{"compound": "ZrTa₅Ru₆(001)", "space_group": "P2/m", "system": "film 20.4 angstroms in thickness", "method": "DFT-HSE06", "work function Φ [eV]": 4.80}